Computed values

| Crystal | Symmetry | System | Theory | Remark | Result |
|---|---|---|---|---|---|
| PdPtS2 | Pmmm | - | DFT-r2SCAN | - | first-neighbor distance r(Pt–S) 2.32 angstrom; first-neighbor distance r(Pd–S) 2.34 angstrom |
| BaPtF | R-3m | negative charge carriers (e⁻) | r2SCAN + SOC | The undoped crystal's own electrons and holes change the coefficient by 10 μV/K or more up to 10¹⁸ per cm³ at 600 K and up to 10¹⁹ at 900 K, and the second set's often at heavier doping and lower temperature too. Those values hang on the gap, and on giving electrons and holes the same relaxation time. r2SCAN usually makes a gap too narrow. HSE06 gives these bands a gap of 0.75 eV | peak τ-scaled power factor σS²/τ at 300 K 2.5 ×10¹⁰ W/(m K² s); peak τ-scaled power factor σS²/τ at 600 K 6.9 ×10¹⁰ W/(m K² s); peak τ-scaled power factor σS²/τ at 900 K 21 ×10¹⁰ W/(m K² s) |
| MgCdSe2 | Cm | - | r2SCAN and r2SCAN+rVV10 | - | refractive index for light polarized at θ = 61° from z and φ = 0° from x 2.267; refractive index for light polarized at θ = 29° from z and φ = 180° from x 2.272; refractive index for light polarized along the b axis 2.282 |
| Rb2CeSc2S6 | C2/m | at 300 K | r2SCAN+rVV10 | - | κ_lat 2.1 W/mK; κ_lat without phonon-isotope scattering 2.1 W/mK; κ_L at 100 nm grain size 1.6 W/mK; thermal diffusivity of the lattice 1.5 mm²/s; ρc_v 1.41 MJ/(m³ K); mode-heat-capacity-weighted average anharmonic linewidth as a percentage of frequency 1.8 |
| Ba2CoNbO6 | I4/mmm | at 600 K | r2SCAN+U | - | intragranular κ_lat along the a axis (grain size 100 nm) 2.0 W/mK; lattice contribution to the thermal conductivity along b within one grain of size 100 nm 2.0 W/mK; intragrain lattice thermal conductivity along c for a grain size of 100 nm 3.2 W/mK |
| alpha-Sn | Fd-3m | holes | HSE06 + SOC | - | peak τ-scaled power factor σS²/τ at 300 K 4.1 ×10¹⁰ W/(m K² s); peak τ-scaled power factor σS²/τ at 600 K 14 ×10¹⁰ W/(m K² s); peak τ-scaled power factor σS²/τ at 900 K 28 ×10¹⁰ W/(m K² s) |
| Sr2SnO2S2 | C2/m | at 300 K | DFT-r2SCAN | - | cubic-to-harmonic force ratio in percent at classical thermal displacements 17; percentage of the inverse lifetime of heat-carrying phonons due to four-phonon collisions 7; Wigner coherence term as a percentage of total κ_L 4 |
| Sr6SbP3 | P21/m | - | r2SCAN and r2SCAN+rVV10 | - | largest ω_LO among the polar modes 277 cm^-1 |
| Y2Be2FeSi2O10 | P21/c | - | r2SCAN+U | - | heat capacity per unit mass at constant volume and 298 K 0.591 J g⁻¹ K⁻¹ |
| SrHo2S4 | Pnma | - | DFT-r2SCAN | - | phonon free energy at 50 K 32 meV/atom; phonon free energy at 100 K 28 meV/atom; phonon free energy at 200 K 10 meV/atom; phonon free energy at 298 K -20 meV/atom; phonon free energy at 600 K -152 meV/atom; phonon free energy at 1000 K -388 meV/atom |
| Ti5O9 | P1 | - | r2SCAN+U and HSE06 | signs depend on the cell's orientation | d21 0.3 pC/N; d22 -3.5 pC/N; d23 1.0 pC/N; d24 -1.5 pC/N; d25 -2.7 pC/N; d26 -2.9 pC/N |
| TmMnO3 | Pnma | - | r2SCAN+U and HSE06 | - | band center of the strongest IR absorption 376 cm^-1; integrated IR intensity (strongest peak) 625 km/mol; total infrared intensity 4030 km/mol; largest ω_LO among the polar modes 714 cm^-1 |
| Pd5Au2In | I4/mmm | - | DFT-r2SCAN | - | phonon energy at which the cumulative resistivity at 77 K reaches 50% of its total 11 meV |
| In4Sn3O12 | P1 | negative charge carriers (e⁻) | r2SCAN + SOC | - | thermopower at 900 K for a doping level of 1e+18 cm⁻³ -431 μV/K; thermopower at 900 K for a doping level of 1e+19 cm⁻³ -239 μV/K; thermopower at 900 K for a doping level of 1e+20 cm⁻³ -87 μV/K |
| Ca3Al2P4 | C2/c | hole carriers | HSE06 + SOC | - | peak τ-scaled power factor σS²/τ at 300 K 3.3 ×10¹⁰ W/(m K² s); peak τ-scaled power factor σS²/τ at 600 K 8.7 ×10¹⁰ W/(m K² s); peak τ-scaled power factor σS²/τ at 900 K 15 ×10¹⁰ W/(m K² s) |
| Sr2Rh2Zn3 | C2/m | - | DFT-r2SCAN | - | Eliashberg coupling constant λ 0.33; proportion of the total e-ph coupling strength λ carried by the three lowest-lying branches 26 %; critical temperature for superconductivity 0.00 K; anisotropic superconducting transition temperature 0.00 K; Sommerfeld constant γ including the electron-phonon factor (1 + λ) 9.3 mJ/(K² mol of formula units); DOS at E_F summed over both spin channels 0.42 per eV per atom |